[DFT (LDA)] perovskite SrTiO3 with 2 Sr replaced by Pb in a supercell of 8 formula units, disorder modeled by one quasirandom supercell at zero stress (remark: not checked against measurements): ΔE vs. 0.75 SrTiO3 (perovskite) + 0.25 PbTiO3 (perovskite) = 12.0 meV per formula unit